First-principles data

hybrid DFT (HSE06) predicts that a Ga_Zn center (site 1 of 2) in ordered Mg0.5Zn0.5O (Pmma, No. 51) (1 in 8) has a ΔE_sub of 1.9 eV.